At the transition-state theory on optB88-vdW//r²SCAN+rVV10 level, the reaction [C5H7N2]* + Ru(tmm)(CO)3 → [C5H7N2]Ru(tmm)(CO)2* + CO (Ru(tmm)(CO)3 = tricarbonyl(trimethylenemethane)ruthenium) at a full inhibitor layer of 1,3-dimethylimidazol-2-ylidene (bound by IMe → C5H7N2* + ½ H2; 3.8 per nm²) on clean Ru(0001) (1.57 nm² surface unit cell, gas-phase pressure of 10 Pa) (remark: not checked against measurements; from a constrained structure, not a true saddle; the final products' energy is unknown; with estimated vibrations) shows a common logarithm of the net per-site reaction rate in s⁻¹ at 150 °C, competition from other reactions ignored of -46.8, a common logarithm of the net per-site reaction rate in s⁻¹ at 250 °C, competition from other reactions ignored of -38.1 and a common logarithm of the net per-site reaction rate in s⁻¹ at 350 °C, competition from other reactions ignored of -32.2.
At the LC-ωPBE-D3(BJ)/SMD//B3LYP-D4 level, the aqueous cleavage of the Si-N bond of Si(NHSiH3)2F-NHSiH3 (a cluster model of silicon nitride) by water (helped by NH4⁺) (3 added explicit waters, c(etchant) = 1 mol/L, along the associative path) (remark: this method missed its lab check) shows a G_rel of the reactant complex (RC) at 25 °C, with the infinitely separated reactants set to zero of 30.4 kJ mol⁻¹, a Gibbs free energy change at 25 °C from the separated reactants to transition state 1 (Si-O bond-forming step) of 60.4 kJ mol⁻¹, a G_rel of the 1st intermediate (adduct, T = 25 °C, referenced to separated reactants) of 43.1 kJ mol⁻¹, a relative free energy at 25 °C of the adduct formed as the second intermediate, with the sum of the isolated reactants set to zero of 69.7 kJ mol⁻¹, a Gibbs energy of the third reaction intermediate (adduct) minus the summed Gibbs energies of the individual reactants at 25 °C of 67.7 kJ mol⁻¹ and a ΔG(INT4) vs. separated reactants (adduct, 25 °C) of 18.7 kJ mol⁻¹.
At the vdW-DF2 level, trimethylgallium (TMGa) on clean Ti(0001) (molecular adsorption, coverage 0.84 nm⁻²) (remark: at best metastable, as a reacted form is lower in r2SCAN+rVV10) shows a min. d(C–Ti), adsorbate C to surface Ti of 2.17 angstrom.
According to PBE0-D3(BJ)//ωB97X-D3(BJ), the gas-phase EI fragmentation pathway FeI(CO) + e⁻ → [FeI]⁺ + CO + 2e⁻ (remark: not checked against measurements) has a reaction threshold energy from thermochemistry at 0 K of 9.43 eV.